Calculated properties

Within LAK on r2SCAN geometries, a Ga atom (bonded to 4 O; 3.09 Å from the defect) at interstitial H (charge +1; as a hydroxyl; nearest metals Ga at 2.4 Å, Zn at 2.7 Å, Zn at 2.9 Å, Zn at 2.9 Å and Ga at 3.1 Å) in a-InGaZnO4 (low density, 5.24 g/cc) (remark: such values missed their lab check; a learned potential made the glass) is found to have a ⁷¹Ga quadrupole coupling constant (C_Q) of -18.5 MHz.